{"formula": "Cu", "sg": "Fm-3m", "case": "Ru-Ti pair (Ru on Cu's site and Ti on Cu's site), 108-site supercell, 2.34 Å apart, on lattice sites 2.53 Å apart, sharing 4 host neighbours", "xc": "DFT-r2SCAN", "shortest Ti-Cu distance [Å]": 2.58, "displacement of Ti off the lattice site [Å]": 0.11}